Simulation summary

| crystal | space group | case | functional | result |
|---|---|---|---|---|
| monoclinic silver carbonate | - | - | HSE06 | calculated direct band gap 2.681 eV |
| SrPS4 | P-1 | - | HSE06 | calculated direct band gap 3.395 eV; reciprocal of the direction-averaged inverse hole effective mass 0.750 m0 |
| barium hexafluorostannate | Fm-3m | +1.6% biaxial strain in the (111) plane | HSE06 | calculated direct band gap 8.102 eV; energy difference ΔE with respect to the unstrained lattice 0.839 meV/atom; half-trace of the in-plane stress tensor (compression negative) 0.384 GPa |
| HgAgLiSiS4 | Pc | on the lattice of LiAgHgSiSe4 | HSE06 | calculated direct band gap 2.054 eV |